First-principles data

[r²SCAN] Nb2Pd9Y in P4/mmm, #123, W_{Nb} defect, 1 of 8 replaced: D(E) averaged from about 0.4 eV below to about 0.4 eV above E_F = 0.873 states/eV per atom
[HISS] RhSiTa in Pnma, #62, Nb_{Ta} defect, 1 of 8 replaced (remark: doubtful: the average over energy may be far from the value at the Fermi level itself, and can even change the other way): D(E) averaged from about 0.4 eV below to about 0.4 eV above E_F = 0.171 states/eV per atom
[GGA-PBEsol] Zr3TaSe8, neutral Se vacancy (site 1 of 4) in a sheet, 36-atom cell: D(E) averaged from about 0.4 eV below to about 0.4 eV above E_F = 0.326 states/eV per atom
[GGA-PBEsol] CSb2Sc2Y2 in I4/mmm, #139, Bi_{Sb} defect, 1 of 10 replaced: D(E) averaged from about 0.4 eV below to about 0.4 eV above E_F = 0.705 states/eV per atom